First-principles data

Pb$_2$AgLiF$_6$ (R$\bar{3}$)
functional: r2SCAN
mean Bader charge (Li): 0.92 e
mean Bader charge (Ag): 0.75 e
mean Bader charge (Pb): 1.57 e
mean Bader charge (F): -0.80 e

Al$_8$Ga$_3$La$_3$ (Immm)
functional: r2SCAN
mean Bader charge (La): 1.28 e
mean Bader charge (Ga): -0.88 e
mean Bader charge (Al): -0.15 e

YBaCl$_5$ (C2/c)
functional: r2SCAN+rVV10
mean Bader charge (Ba): 1.65 e
mean Bader charge (Y): 2.18 e
mean Bader charge (Cl): -0.77 e

Hf$_3$Ba$_2$S$_8$ (C2/m)
functional: r2SCAN+rVV10
mean Bader charge (Ba): 1.53 e
mean Bader charge (Hf): 2.27 e
mean Bader charge (S): -1.23 e

CH3NH3InI3 (Pm)
functional: r2SCAN+rVV10
mean Bader charge (N): -1.11 e
mean Bader charge (H): 0.27 e
mean Bader charge (In): 0.91 e
mean Bader charge (C): 0.24 e
mean Bader charge (I): -0.56 e

Ag$_2$SbO$_4$ (P4$_1$22)
functional: r2SCAN
mean Bader charge (Ag): 0.85 e
mean Bader charge (Sb): 2.98 e
mean Bader charge (O): -1.17 e

Cu$_4$La$_5$P$_4$O$_4$Cl$_2$ (I4/mmm)
functional: r2SCAN
mean Bader charge (La): 1.97 e
mean Bader charge (Cu): 0.20 e
mean Bader charge (P): -0.93 e
mean Bader charge (O): -1.34 e
mean Bader charge (Cl): -0.79 e

Sn$_2$Ag$_5$Ba (Immm)
functional: r2SCAN
mean Bader charge (Ba): 1.31 e
mean Bader charge (Ag): -0.26 e
mean Bader charge (Sn): -0.02 e